Simulation summary

formula; system; theory; remark; adsorption energy (negative if bound) [eV]
Sn(NMe2)4 adsorbed on dried amorphous SiO2, with strained, exposed Si and 1.4 free OH per nm²; adsorbed as the whole molecule, 0.69 per square nanometre; HSE06-D3//r2SCAN+rVV10; "the same calculation in r2SCAN+rVV10 missed its lab check; one small patch, and a learned potential made the glass; the surface is metastable, as it has a lower form"; -3.34